Relaxed structures from a DFT study of N on O's site near the interface of SiO2 on the polar faces of Al0.25Ga0.75N

They can include metastable forms and reference structures, such as a clean host or a free molecule. Learned potentials proposed many of the starting structures, and made any amorphous part.

A periodic cell (Al20Ga59H6N76O72Si33, charge -1), relaxed in r2SCAN:
266
Lattice="11.4786 0 0 -0.4415 11.4701 0 0.8757 -0.6175 24.9292" pbc="T T T"
N 8.507 7.123 0.523
N 2.293 8.803 0.493
N 5.428 7.933 0.591
N 9.401 4.118 0.673
N 6.239 4.858 0.746
N 3.295 5.697 0.716
N 0.16 6.44 0.689
N 7.191 1.861 0.825
N 1.02 3.378 0.834
N 10.696 9.542 0.826
N 7.72 10.33 0.824
N 4.51 11.001 0.767
N 1.869 0.424 0.859
N 10.363 1.095 0.896
N 4.101 2.649 0.936
Ga 10.281 7.688 1.236
Ga 4.076 9.261 1.239
Al 1.02 10.059 1.218
Ga 6.677 0.041 1.279
Ga 11.146 4.687 1.314
Ga 8.027 5.361 1.256
Al 5.026 6.169 1.338
Ga 1.917 7.017 1.266
Ga 7.199 8.506 1.27
Ga 3.714 0.801 1.361
Al 0.575 1.637 1.436
Ga 8.982 2.345 1.361
Ga 2.781 3.949 1.407
Al 9.425 10.832 1.401
Ga 5.88 3.128 1.476
N 8.024 5.424 3.243
N 10.263 7.702 3.214
N 7.141 8.463 3.237
N 1.077 9.97 3.176
N 6.755 0.076 3.291
N 3.685 0.853 3.339
N 0.598 1.632 3.307
N 8.95 2.384 3.317
N 2.794 3.984 3.349
N 11.155 4.675 3.269
N 5 6.204 3.254
N 1.954 6.99 3.258
N 4.09 9.171 3.266
N 9.418 10.776 3.285
N 5.887 3.185 3.397
Ga 10.764 9.492 3.836
Ga 1.915 0.309 3.869
Ga 10.297 1.104 3.9
Ga 7.187 1.846 3.942
Ga 4.102 2.641 3.946
Ga 1.016 3.42 3.925
Ga 9.379 4.182 3.901
Al 6.304 4.953 3.898
Al 3.253 5.736 3.888
Ga 0.151 6.462 3.864
Ga 8.497 7.207 3.872
Al 5.413 7.964 3.868
Al 2.358 8.743 3.87
Ga 7.63 10.264 3.884
Ga 4.553 10.996 3.88
N 1.911 0.325 5.825
N 10.298 1.099 5.846
N 6.31 4.958 5.804
N 3.222 5.744 5.802
N 0.171 6.435 5.847
N 8.508 7.231 5.836
N 5.406 8.005 5.785
N 2.38 8.724 5.81
N 10.754 9.5 5.796
N 7.175 1.827 5.892
N 4.1 2.642 5.893
N 0.981 3.432 5.866
N 9.429 4.197 5.858
N 7.605 10.293 5.86
N 4.581 10.992 5.878
Ga 8.962 2.384 6.438
Ga 2.766 3.949 6.444
Al 11.167 4.682 6.438
Al 1.914 6.969 6.409
Ga 10.287 7.73 6.437
Al 4.125 9.241 6.43
Ga 1.034 10.014 6.439
Ga 9.41 10.767 6.426
Al 6.746 0.073 6.459
Ga 3.684 0.824 6.454
Ga 0.594 1.611 6.452
Ga 5.886 3.174 6.476
Ga 8.067 5.448 6.496
Ga 5 6.23 6.494
Ga 7.164 8.494 6.484
N 11.17 4.656 8.328
N 1.92 6.947 8.319
N 6.75 0.097 8.367
N 3.658 0.873 8.428
N 0.632 1.569 8.402
N 8.964 2.377 8.364
N 5.855 3.218 8.439
N 2.798 3.909 8.387
N 10.262 7.76 8.393
N 4.165 9.217 8.358
N 1.05 10.077 8.412
N 9.424 10.758 8.373
N 8.025 5.434 8.459
N 5.05 6.233 8.498
N 7.122 8.472 8.458
Al 4.107 2.666 8.928
Ga 0.105 6.453 8.923
Ga 2.368 8.748 8.905
Al 1.936 0.354 9.015
Ga 10.293 1.094 8.956
Ga 7.196 1.899 9.012
Ga 1.02 3.381 9.023
Ga 9.404 4.156 9.009
Ga 3.265 5.672 9.027
Ga 7.644 10.273 8.99
Ga 4.552 11.028 9.004
Al 6.313 4.94 9.128
Ga 8.501 7.231 9.094
Al 5.412 7.998 9.142
Ga 10.761 9.526 9.056
N 4.08 2.714 10.775
N 0.141 6.482 10.849
N 10.289 1.113 10.866
N 9.426 4.097 10.927
N 2.349 8.677 10.85
N 7.68 10.287 10.915
N 1.966 0.372 10.969
N 7.25 1.91 10.964
N 0.987 3.298 10.973
N 3.196 5.71 11.023
N 8.523 7.242 11.041
N 4.525 11.012 11.011
N 6.314 4.926 11.093
N 5.334 8.075 11.142
N 10.811 9.57 11.062
Al 1.863 6.941 11.174
Ga 3.769 0.975 11.429
Ga 6.785 0.114 11.521
Al 0.538 1.53 11.542
Ga 11.194 4.666 11.507
Ga 9.422 10.827 11.518
Al 9.013 2.361 11.551
Ga 5.818 3.079 11.584
Ga 1.16 10.037 11.555
Ga 2.741 3.878 11.658
Ga 8.16 5.405 11.663
Ga 10.319 7.732 11.728
Ga 7.209 8.541 11.691
Al 3.93 9.326 11.658
Ga 4.974 6.21 11.794
O 5.125 2.063 13.062
O 2.674 9.745 13.107
O 11.717 0.938 13.16
O 9.324 2.135 13.245
H 2.787 3.76 13.177
O 11.429 5.149 13.24
H 10.534 7.853 13.24
O 6.96 -0.042 13.292
O 8.738 5.296 13.373
O 7.514 8.931 13.462
O 5.022 6.047 13.622
O 9.092 11.042 13.767
Si 10.31 1.083 13.958
Si 7.501 10.425 14.056
Si 10.131 5.26 14.178
O 3.383 7.765 14.635
Si 5.27 2.359 14.661
Si 3.048 9.334 14.688
O 6.45 3.496 14.78
O 4.397 10.178 14.877
Si 4.202 6.397 14.966
O 3.807 2.805 15.199
O 10.202 4.016 15.203
O 3.025 5.301 15.245
O 10.171 6.567 15.173
O 10.678 1.482 15.481
O 5.697 1.108 15.578
O 6.918 10.501 15.58
O 1.211 3.27 15.674
Si 2.732 3.822 15.845
O 7.832 5.626 15.909
O 1.961 9.573 15.86
Si 5.383 10.999 15.865
Si 11.124 2.977 15.995
Si 7.193 4.117 16.084
O 5.122 6.605 16.326
Si 9.032 6.699 16.297
O 8.719 8.297 16.519
O 8.2 3.035 16.739
O 11.014 9.647 16.675
O 6.001 4.308 17.173
Si 1.062 9.449 17.223
O 4.829 10.665 17.337
O 2.972 3.903 17.419
Si 9.558 9.414 17.364
O 10.69 3.092 17.563
O 8.717 10.784 17.604
Si 5.664 5.811 17.673
O 9.553 6.216 17.754
O 1.217 8.031 18.033
Si 9.137 2.995 18.075
O 1.476 10.648 18.249
O 7.002 6.328 18.487
O 4.464 5.708 18.735
Si 3.195 4.694 18.791
Si 5.394 -0.378 18.904
Si 8.532 0.068 18.924
O 8.959 1.616 18.873
Si 8.507 5.816 18.931
O 9.926 8.937 18.871
O 6.954 -0.034 19.034
O 8.648 4.2 19.057
O 1.924 5.643 19.086
O 4.544 0.984 19.166
Si 1.491 7.167 19.414
Si 1.72 -0.288 19.787
O 3.471 3.505 19.83
O 4.478 9.791 19.759
O 2.119 1.271 19.965
Si 3.615 1.925 20.131
O 2.673 7.899 20.23
Si 9.986 9.871 20.212
O 8.672 10.8 20.249
O 11.222 10.905 20.201
O 8.974 6.514 20.302
O 11.637 6.96 20.334
Si 3.371 9.245 20.845
O 2.195 10.377 20.832
Si 10.233 7.158 21.1
O 10.05 8.749 21.353
O 4.298 1.959 21.588
O 5.916 -0.09 21.727
N 3.915 9.032 22.44
Si 5.299 1.132 22.551
O 10.162 6.457 22.588
O 6.458 8.269 22.664
Ga 5.71 9.904 22.746
O 5.381 4.185 23.228
O 1.749 7.284 23.165
O 10.276 1.911 23.334
O 8.814 4.036 23.349
O 11.512 4.293 23.301
O 2.772 4.642 23.348
O 6.448 1.922 23.38
O 1.575 0.81 23.459
O 7.479 6.096 23.452
O 4.697 6.584 23.526
O 10.045 10.457 23.503
O 4.209 0.436 23.631
O 8.789 8.26 23.648
Si 2.814 8.415 23.587
O 7.313 10.577 23.561
Ga 7.047 3.7 23.72
Ga 1.244 5.591 23.659
Si 9.005 6.681 23.712
Si 6.219 7.131 23.715
Ga 11.296 0.547 23.847
Si 10.25 3.44 23.781
Si 4.217 5.051 23.842
O 1.876 9.782 23.817
Si 2.744 -0.123 24.017
Si 8.648 9.826 23.963
H 7.971 1.232 24.73
H 1.93 2.756 24.737
H 11.533 8.988 24.732
H 5.084 2.039 24.85

A periodic cell (Al20Ga59H6N76O72Si33, net moment 1 μB), relaxed in r2SCAN:
266
Lattice="11.4786 0 0 -0.4415 11.4701 0 0.8757 -0.6175 24.9292" pbc="T T T"
N 8.481 7.147 0.487
N 2.26 8.816 0.491
N 4.586 11.017 0.542
N 9.386 4.13 0.676
N 6.224 4.877 0.74
N 3.28 5.708 0.702
N 0.14 6.42 0.701
N 5.402 7.919 0.651
N 1.859 0.387 0.846
N 7.203 1.882 0.846
N 1.017 3.374 0.834
N 10.73 9.543 0.841
N 7.765 10.301 0.833
N 10.359 1.111 0.916
N 4.11 2.669 0.93
Ga 8.016 5.381 1.25
Ga 10.274 7.69 1.228
Ga 4.07 9.275 1.216
Ga 6.757 0.056 1.297
Ga 3.726 0.816 1.281
Ga 11.135 4.674 1.333
Ga 1.895 7.005 1.278
Ga 7.203 8.494 1.29
Al 1.02 10.05 1.302
Al 0.579 1.635 1.442
Ga 8.992 2.365 1.391
Ga 2.772 3.956 1.406
Al 5.005 6.161 1.362
Al 9.461 10.835 1.425
Ga 5.889 3.146 1.481
N 8.022 5.432 3.235
N 10.261 7.706 3.207
N 7.143 8.466 3.242
N 4.091 9.207 3.214
N 1.082 9.971 3.207
N 6.753 0.072 3.267
N 3.711 0.836 3.263
N 0.614 1.629 3.306
N 8.959 2.387 3.335
N 2.796 3.984 3.342
N 11.155 4.673 3.277
N 4.993 6.206 3.263
N 1.956 6.995 3.257
N 9.428 10.78 3.299
N 5.894 3.19 3.395
Ga 1.937 0.317 3.87
Ga 10.311 1.109 3.916
Ga 7.192 1.852 3.946
Ga 4.108 2.636 3.926
Ga 1.02 3.42 3.934
Ga 9.377 4.191 3.914
Al 6.305 4.96 3.907
Al 3.25 5.732 3.898
Ga 0.147 6.465 3.87
Ga 8.499 7.207 3.882
Al 5.411 7.973 3.858
Al 2.367 8.745 3.877
Ga 10.761 9.487 3.859
Ga 7.64 10.262 3.894
Ga 4.56 11.007 3.901
N 1.929 0.33 5.815
N 6.315 4.962 5.804
N 3.224 5.744 5.801
N 0.176 6.44 5.843
N 8.513 7.235 5.837
N 5.404 8.015 5.77
N 2.395 8.727 5.803
N 10.763 9.502 5.805
N 10.309 1.102 5.852
N 7.18 1.826 5.886
N 4.104 2.637 5.869
N 0.986 3.434 5.866
N 9.432 4.203 5.861
N 7.611 10.299 5.856
N 4.589 10.997 5.871
Ga 8.97 2.386 6.443
Ga 2.773 3.947 6.444
Al 11.174 4.685 6.443
Al 1.919 6.971 6.413
Ga 10.293 7.732 6.45
Al 4.132 9.245 6.442
Ga 1.047 10.02 6.444
Ga 9.419 10.771 6.435
Al 6.756 0.076 6.47
Ga 3.692 0.83 6.467
Ga 0.606 1.613 6.46
Ga 5.889 3.175 6.473
Ga 8.07 5.452 6.505
Ga 5.002 6.236 6.494
Ga 7.166 8.497 6.485
N 11.179 4.659 8.328
N 1.926 6.952 8.315
N 6.756 0.099 8.368
N 3.669 0.878 8.425
N 0.645 1.57 8.404
N 8.972 2.377 8.363
N 5.861 3.219 8.43
N 2.808 3.91 8.381
N 10.272 7.763 8.397
N 4.173 9.224 8.358
N 1.062 10.084 8.411
N 9.433 10.76 8.373
N 8.032 5.436 8.459
N 5.056 6.238 8.491
N 7.129 8.474 8.452
Al 4.114 2.669 8.932
Ga 0.114 6.456 8.931
Ga 2.376 8.75 8.912
Al 1.951 0.36 9.031
Ga 10.304 1.095 8.962
Ga 7.204 1.901 9.014
Ga 1.029 3.384 9.025
Ga 9.413 4.158 9.01
Ga 3.27 5.676 9.025
Ga 7.654 10.275 8.993
Ga 4.559 11.034 9.017
Al 6.319 4.942 9.124
Ga 8.51 7.234 9.095
Al 5.419 8.001 9.143
Ga 10.772 9.53 9.063
N 4.087 2.72 10.772
N 10.301 1.114 10.868
N 9.435 4.098 10.923
N 0.151 6.485 10.853
N 2.36 8.68 10.852
N 7.693 10.287 10.912
N 1.987 0.38 10.98
N 7.258 1.911 10.963
N 0.996 3.303 10.971
N 3.203 5.715 11.016
N 8.534 7.241 11.037
N 4.534 11.018 11.011
N 6.321 4.927 11.086
N 5.343 8.076 11.138
N 10.825 9.574 11.064
Al 1.872 6.945 11.185
Ga 6.796 0.112 11.517
Ga 3.795 0.99 11.475
Al 0.551 1.535 11.546
Al 9.023 2.363 11.55
Ga 11.201 4.667 11.507
Ga 9.433 10.828 11.527
Ga 5.825 3.08 11.575
Ga 1.175 10.045 11.563
Ga 2.749 3.883 11.652
Ga 8.166 5.405 11.657
Ga 10.329 7.735 11.731
Ga 7.219 8.538 11.683
Al 3.942 9.331 11.656
Ga 4.98 6.211 11.789
O 5.105 2.013 13.037
O 2.686 9.757 13.103
O 11.728 0.952 13.165
O 9.323 2.132 13.243
H 2.798 3.768 13.171
O 11.425 5.144 13.242
H 10.543 7.854 13.243
O 6.965 -0.058 13.287
O 8.731 5.282 13.367
O 7.537 8.917 13.451
O 5.019 6.034 13.615
O 9.107 11.037 13.736
Si 10.315 1.084 13.952
Si 7.521 10.413 14.037
Si 10.123 5.25 14.174
Si 5.252 2.316 14.641
O 3.339 7.729 14.603
Si 3.045 9.307 14.675
O 6.433 3.453 14.758
O 4.421 10.102 14.884
Si 4.184 6.378 14.951
O 3.786 2.761 15.164
O 10.189 4.007 15.2
O 3.024 5.268 15.237
O 10.153 6.56 15.165
O 10.661 1.468 15.483
O 5.672 1.063 15.557
O 6.949 10.489 15.562
O 1.196 3.251 15.66
Si 2.722 3.785 15.82
O 1.949 9.557 15.839
Si 5.407 10.958 15.841
O 7.808 5.61 15.89
Si 11.109 2.966 15.99
Si 7.173 4.097 16.059
O 5.097 6.606 16.313
Si 9.007 6.686 16.281
O 8.698 8.284 16.51
O 8.18 3.024 16.731
O 10.989 9.656 16.657
O 5.972 4.295 17.139
Si 1.035 9.419 17.187
O 4.896 10.619 17.327
O 2.978 3.84 17.394
Si 9.534 9.405 17.351
O 10.674 3.086 17.558
Si 5.64 5.796 17.648
O 8.682 10.765 17.614
O 9.527 6.201 17.739
O 1.164 7.981 17.971
Si 9.12 2.987 18.064
O 1.485 10.585 18.242
O 6.972 6.309 18.475
O 4.435 5.682 18.709
Si 3.179 4.654 18.752
Si 5.417 -0.41 18.881
Si 8.53 0.061 18.939
O 8.947 1.61 18.867
Si 8.48 5.802 18.913
O 9.924 8.924 18.854
O 1.888 5.587 19.03
O 6.953 -0.035 19.115
O 4.536 0.935 19.126
O 8.625 4.187 19.052
Si 1.453 7.111 19.339
O 4.504 9.762 19.748
Si 1.728 -0.326 19.765
O 3.463 3.474 19.805
O 2.125 1.231 19.945
Si 3.616 1.893 20.079
O 2.675 7.85 20.108
Si 9.994 9.854 20.193
O 11.242 10.873 20.2
O 8.953 6.511 20.28
O 11.63 6.93 20.308
O 8.7 10.804 20.256
Si 3.35 9.185 20.734
O 2.221 10.341 20.815
Si 10.222 7.141 21.07
O 10.062 8.732 21.335
O 4.324 1.919 21.526
O 5.865 -0.197 22.005
N 3.769 8.917 22.403
Si 5.254 1.158 22.582
O 10.125 6.449 22.567
O 6.234 8.565 23.034
O 5.365 4.237 23.2
O 1.592 7.27 23.238
O 11.481 4.244 23.277
O 2.749 4.671 23.328
O 10.185 1.893 23.369
O 6.409 1.957 23.398
O 8.781 4.092 23.369
O 7.403 6.213 23.391
Ga 5.933 10.286 23.428
O 1.545 0.858 23.479
O 4.644 6.633 23.514
O 8.746 8.298 23.573
Si 2.695 8.356 23.626
O 10.293 10.347 23.596
O 7.685 10.85 23.58
O 4.138 0.561 23.693
Ga 7.014 3.73 23.721
Ga 1.186 5.541 23.676
Si 8.961 6.712 23.673
O 1.921 9.822 23.663
Si 10.202 3.437 23.788
Si 4.191 5.079 23.828
Si 6.152 7.208 23.801
Ga 11.274 0.573 23.864
Si 2.701 -0.097 24.011
Si 8.828 9.835 23.986
H 8.037 1.245 24.749
H 1.919 2.747 24.737
H 11.56 9.021 24.749
H 5.101 2.1 24.847

A periodic cell (Al20Ga59H6N76O72Si33, charge +2, net moment 1 μB), relaxed in r2SCAN:
266
Lattice="11.4786 0 0 -0.4415 11.4701 0 0.8757 -0.6175 24.9292" pbc="T T T"
N 8.48 7.143 0.492
N 2.257 8.813 0.496
N 4.587 11.015 0.547
N 9.386 4.128 0.686
N 6.223 4.874 0.748
N 3.279 5.705 0.709
N 0.141 6.417 0.714
N 5.4 7.918 0.656
N 1.016 3.372 0.844
N 7.765 10.297 0.842
N 1.858 0.382 0.853
N 10.358 1.107 0.926
N 7.203 1.879 0.853
N 4.109 2.667 0.937
N 10.729 9.539 0.852
Ga 8.015 5.378 1.25
Ga 10.273 7.686 1.23
Ga 4.069 9.274 1.212
Ga 6.757 0.054 1.297
Ga 3.726 0.814 1.278
Ga 11.135 4.67 1.339
Ga 1.896 7.002 1.279
Ga 7.202 8.491 1.29
Al 1.02 10.047 1.306
Al 0.579 1.631 1.444
Ga 8.991 2.361 1.393
Ga 2.771 3.954 1.406
Al 5.004 6.158 1.361
Al 9.461 10.833 1.43
Ga 5.888 3.142 1.482
N 8.023 5.43 3.245
N 10.261 7.702 3.221
N 4.091 9.205 3.22
N 1.08 9.968 3.219
N 6.754 0.069 3.275
N 3.71 0.833 3.268
N 0.614 1.625 3.315
N 8.959 2.383 3.344
N 2.796 3.979 3.349
N 11.156 4.671 3.292
N 4.992 6.203 3.269
N 1.956 6.992 3.27
N 7.145 8.463 3.25
N 9.429 10.777 3.311
N 5.895 3.185 3.401
Al 5.41 7.971 3.85
Ga 1.938 0.316 3.865
Ga 10.312 1.107 3.914
Ga 7.193 1.849 3.943
Ga 4.108 2.631 3.92
Ga 1.022 3.415 3.93
Ga 9.376 4.186 3.91
Al 6.303 4.955 3.9
Al 3.251 5.728 3.894
Ga 0.148 6.462 3.869
Ga 8.499 7.204 3.88
Al 2.369 8.743 3.874
Ga 10.761 9.484 3.859
Ga 7.64 10.26 3.888
Ga 4.56 11.004 3.894
N 1.929 0.328 5.822
N 6.313 4.956 5.806
N 3.225 5.74 5.808
N 5.404 8.013 5.771
N 2.396 8.726 5.814
N 10.762 9.497 5.825
N 10.311 1.098 5.862
N 7.183 1.823 5.894
N 4.104 2.632 5.873
N 0.988 3.426 5.873
N 9.432 4.195 5.87
N 0.175 6.438 5.869
N 8.513 7.231 5.855
N 7.612 10.298 5.865
N 4.59 10.995 5.877
Ga 8.969 2.379 6.438
Ga 2.775 3.94 6.432
Al 11.173 4.672 6.43
Al 1.928 6.97 6.402
Ga 10.291 7.728 6.441
Al 4.136 9.246 6.432
Ga 1.051 10.021 6.429
Ga 9.415 10.773 6.425
Al 6.755 0.075 6.464
Ga 3.693 0.826 6.459
Ga 0.608 1.608 6.457
Ga 5.886 3.167 6.462
Ga 8.066 5.439 6.484
Ga 5.004 6.233 6.477
Ga 7.161 8.5 6.465
N 11.18 4.646 8.332
N 1.941 6.953 8.326
N 6.76 0.096 8.375
N 3.667 0.871 8.43
N 0.644 1.565 8.418
N 8.975 2.372 8.374
N 5.859 3.209 8.432
N 2.807 3.903 8.382
N 10.27 7.757 8.446
N 4.177 9.224 8.36
N 1.062 10.085 8.422
N 9.432 10.762 8.388
N 8.024 5.421 8.459
N 5.062 6.238 8.489
N 7.122 8.478 8.452
Al 4.113 2.659 8.924
Ga 0.145 6.432 8.86
Ga 2.387 8.762 8.899
Al 1.955 0.361 9.035
Ga 10.307 1.098 8.967
Ga 7.202 1.898 9.006
Ga 1.038 3.373 9.018
Ga 9.409 4.15 8.995
Ga 3.288 5.66 9.005
Ga 8.462 7.215 9.031
Ga 10.782 9.556 9.01
Ga 7.651 10.275 8.99
Ga 4.56 11.035 9.007
Al 6.304 4.929 9.107
Al 5.415 7.999 9.133
N 4.08 2.714 10.77
N 0.185 6.477 10.835
N 2.373 8.692 10.847
N 10.306 1.1 10.886
N 9.437 4.107 10.926
N 7.699 10.279 10.916
N 1.98 0.374 10.994
N 7.264 1.91 10.97
N 0.994 3.309 10.984
N 3.217 5.706 11.005
N 8.503 7.217 11.037
N 4.536 11.018 11.011
N 6.305 4.919 11.08
Al 1.919 6.956 11.128
N 5.355 8.074 11.15
N 10.831 9.545 11.177
Ga 10.303 7.719 11.272
Ga 6.792 0.111 11.508
Ga 3.796 0.986 11.48
Al 9.026 2.36 11.543
Ga 11.206 4.659 11.48
Al 0.557 1.534 11.558
Ga 5.816 3.066 11.567
Ga 8.126 5.365 11.626
Al 3.959 9.334 11.648
Ga 1.218 10.048 11.61
Ga 9.416 10.834 11.563
Ga 2.762 3.881 11.65
Ga 7.204 8.558 11.701
Ga 4.977 6.208 11.793
O 5.091 2 13.033
O 2.655 9.767 13.105
O 11.739 0.985 13.193
O 9.364 2.219 13.248
H 2.783 3.796 13.173
O 11.312 5.298 13.211
O 6.954 -0.084 13.277
O 8.615 5.254 13.383
O 7.637 8.928 13.456
O 5.017 6.061 13.623
O 9.1 11.097 13.749
Si 10.322 1.136 13.961
Si 7.526 10.427 14.049
Si 10.014 5.165 14.111
Si 5.226 2.303 14.636
O 3.297 7.732 14.598
Si 3.023 9.315 14.679
O 6.403 3.451 14.76
Si 4.162 6.393 14.949
O 4.407 10.097 14.873
O 10.001 6.66 15.092
O 3.764 2.76 15.158
O 3.006 5.276 15.226
O 10.217 4.117 15.277
H 10.847 7.091 15.285
O 10.638 1.537 15.495
O 5.662 1.056 15.55
O 6.932 10.482 15.563
O 1.186 3.293 15.685
Si 2.728 3.796 15.834
O 7.767 5.632 15.822
O 1.911 9.557 15.829
Si 5.385 10.952 15.845
Si 11.114 3.001 16.041
Si 7.126 4.097 16.059
O 5.068 6.625 16.318
Si 8.814 6.741 16.354
O 8.622 8.335 16.526
O 10.954 9.572 16.606
O 8.186 3.08 16.722
O 5.955 4.325 17.146
Si 1.01 9.415 17.191
O 4.859 10.612 17.321
O 3.01 3.862 17.397
Si 9.511 9.448 17.368
O 10.657 3.124 17.593
O 8.693 10.82 17.603
Si 5.603 5.823 17.661
O 9.493 6.21 17.703
O 1.138 7.963 17.943
Si 9.097 3.014 18.082
O 1.409 10.592 18.235
O 6.978 6.353 18.417
O 4.429 5.697 18.742
Si 3.171 4.66 18.776
Si 5.39 -0.406 18.879
Si 8.506 0.086 18.944
O 8.91 1.639 18.87
Si 8.461 5.825 18.93
O 9.912 8.959 18.854
O 1.87 5.588 19.013
O 6.931 -0.03 19.075
O 4.516 0.942 19.116
O 8.598 4.218 19.059
Si 1.439 7.113 19.335
O 4.485 9.766 19.744
Si 1.697 -0.314 19.774
O 3.447 3.476 19.816
O 2.11 1.238 19.938
Si 3.604 1.893 20.089
O 2.662 7.858 20.079
Si 9.972 9.881 20.212
O 11.21 10.907 20.213
O 8.941 6.558 20.264
O 11.607 6.942 20.289
O 8.668 10.817 20.251
Si 3.333 9.186 20.733
O 2.193 10.334 20.797
Si 10.217 7.159 21.083
O 10.051 8.749 21.337
O 4.317 1.911 21.528
O 5.862 -0.199 22.005
N 3.752 8.906 22.392
Si 5.252 1.155 22.588
O 10.109 6.447 22.558
O 6.227 8.567 23.037
O 5.366 4.238 23.203
O 1.581 7.266 23.243
O 11.475 4.249 23.283
O 2.749 4.665 23.333
O 10.181 1.892 23.379
O 6.406 1.956 23.401
O 8.781 4.1 23.381
O 7.396 6.213 23.392
Ga 5.94 10.29 23.43
O 1.543 0.857 23.487
O 4.637 6.634 23.52
Si 2.688 8.35 23.628
O 8.747 8.293 23.578
O 10.296 10.343 23.605
O 7.691 10.849 23.585
O 4.138 0.556 23.698
Ga 7.013 3.727 23.725
Ga 1.188 5.535 23.686
Si 8.953 6.706 23.678
O 1.921 9.819 23.666
Si 10.201 3.437 23.796
Si 4.19 5.077 23.831
Si 6.146 7.209 23.803
Ga 11.273 0.572 23.871
Si 2.7 -0.1 24.017
Si 8.831 9.831 23.994
H 1.916 2.744 24.747
H 8.039 1.243 24.755
H 11.558 9.018 24.759
H 5.1 2.098 24.853
